Computed values

bcc Fe (space group Im-3m) by PBE -> mass density 8.075 g/cm3, mean nearest-neighbour distance 2.462 Å, cell parameter a 2.843 Å, average distance from the Fe site to its 8 nearest neighbors 2.462 Å; vs lab value: density 7870 kg/m³, or 7.87 g/cm³ (at STP), a = 2.866 Å (α (bcc), 298 K)
cubic nickel disilicide (NiSi2) (space group Fm-3m), -1% biaxial strain in the (001) plane by PBEsol -> mass density 4.873 g/cm3, mean nearest-neighbour distance 2.334 Å, shortest Si nearest-neighbour distance 2.334 Å, longest Si–neighbour distance in the first coordination sphere 2.334 Å, out-of-plane strain normal to (001) 1.447 %; vs lab value: unstrained NiSi2 (C1, Fm-3m): density 4.859 g/cm³ (X-ray)
KZnAs (space group P63/mmc) by PBEsol -> heat of formation -0.44 eV/atom
orthorhombic Mo3W4 (space group Fmm2), -1.5% biaxial strain in the (001) plane, other dimensions held by PET-OMAD-S (machine-learned potential) -> strain energy 14.31 meV atom⁻¹, avg. in-plane stress (+ = tension) -10.21 GPa
orthorhombic ordered W0.2Mo0.8 (space group Fmmm), +3.6% shear strain between [001] and [010] by EAM (force field) -> strain energy 9.260 meV atom⁻¹, tangential stress 5.189 GPa
Sn4C3Ge (space group Amm2) by PBEsol -> cell volume per atom 18.7 Å3/atom
ZrTaC2 (space group P4/mmm) by r2SCAN -> incompressibility 282 GPa
Li2PbSi (space group P63/mmc) by PBE (remark: doubtful) -> density of states within about 0.2 eV of the Fermi energy 0.359 states/eV per atom
orthorhombic FeHf2KO6 (space group Amm2) by PBE -> cell volume per atom 14.0 Å3/atom
InAuH2O4 (space group Pm) by PBE -> cell volume per atom 10.5 Å3/atom
monoclinic MoRuSe2Te2 (space group P2/m), at 1 GPa by LDA -> cell volume per atom 21.1 Å3/atom
As2FeAlSe6 (space group R3m) by PBEsol -> net magnetization 0.29 Bohr magnetons per atom
monoclinic Al2AsInSb2 (space group Cm) by PBEsol -> cell volume per atom 28.5 Å3/atom
monoclinic ordered Mg0.25Zn0.75O (space group C2/m) by SevenNet-l3i5 (machine-learned potential) -> cell volume per atom 10.1 Å3/atom
orthorhombic ordered Zr0.5Ti0.5Si (space group Pmn21), -1.5% uniaxial strain along [010] by r2SCAN -> cell parameter a 3.736 Å, lattice constant b 6.653 Å, unit-cell edge length c 5.185 Å, mass density 5.031 g/cm3, mean nearest-neighbour distance 2.535 Å, shortest Ti nearest-neighbour distance 2.575 Å
rhombohedral AlAuCl4 (space group R-3m) by SevenNet-0 (machine-learned potential) (remark: doubtful: it includes the strain energy of another functional's geometry) -> heat of formation -0.55 eV/atom